Simulation summary

[HISS] a Ga vacancy near the interface of Al2O3 on GaN(0001), 0.8 Å into the GaN from interface 1, the Ga face, (0001), of GaN against Al2O3 (remark: one site in one model; includes a wider rearrangement of the stack; the same calculation in HSE06 missed its lab check): -2/-3 CTL relative to the GaN VBM = 2.72 eV
[HISS] H interstitial near the Al₂SiO₅/GaN(0001) interface, a-Al₂SiO₅ on N-face GaN(0001̄), interface 2, 2.3 Å into the a-Al₂SiO₅, 2 O neighbours for q = +1, 1 Al for q = -1 (remark: one site in one model; the same calculation in HSE06 missed its lab check): +1/-1 CTL relative to the GaN VBM = 3.06 eV
[HSE06] C on Ga's site with added H near the interface of Si3N4 on the polar faces of GaN, 5.7 Å into the GaN from interface 1, the Ga face, (0001), of GaN against Si3N4 (remark: one site in one model; the passivant doesn't stay bonded at the defect; this method missed its lab check): +2/0 CTL relative to the GaN VBM = 2.27 eV
[HISS] near-interface V_Al in a pseudomorphic Al₀.₂₅Ga₀.₇₅N/GaN(0001) heterostructure, 3.5 Å into the Al₀.₂₅Ga₀.₇₅N from interface 2, the N-face (0001̄) of GaN against Al₀.₂₅Ga₀.₇₅N, site bonded to 4 N (remark: one site in one model; the defect moves or rebonds away from this site; the same calculation in HSE06 missed its lab check): +4/+3 CTL relative to the GaN VBM = 0.44 eV, +3/0 CTL relative to the GaN VBM = 1.07 eV
[TASK] Ga vacancy near the interface of SiO₂ on polar GaN, 3.3 Å into GaN from interface 1, Ga-polarity (0001) face of GaN touching SiO₂, 4 bonds to N (remark: one site in one model; a metastable level in HSE06; the defect moves or rebonds away from this site; the same calculation in HSE06 missed its lab check): +3/0 CTL relative to the GaN VBM = 0.27 eV
[HSE06] Ga vacancy near the interface of coherently strained Al₀.₅Ga₀.₅N on GaN(0001), 1.0 Å into the Al₀.₅Ga₀.₅N from interface 2, the N-face (0001̄) of GaN against Al₀.₅Ga₀.₅N, site bonded to 4 N (remark: one site in one model; this method missed its lab check): 0/-1 CTL relative to the GaN VBM = 1.28 eV, energy from the 0/-1 defect transition level up to the GaN CBM = 1.93 eV, 0/-1 CTL relative to the Al₀.₅Ga₀.₅N VBM = 1.64 eV, energy from the 0/-1 defect transition level up to the Al₀.₅Ga₀.₅N CBM = 2.50 eV, -1/-2 CTL relative to the GaN VBM = 1.73 eV, energy from the -1/-2 defect transition level up to the GaN CBM = 1.49 eV